Computed values

Formula & Space group & Method & Volume per atom [A^3/atom] \\
\hline
Ca3CuAg & P2_1/m & r²SCAN+rVV10 & 27.4 \\
NiCoAs2S2 & P21 & DFT-r2SCAN & 14.9 \\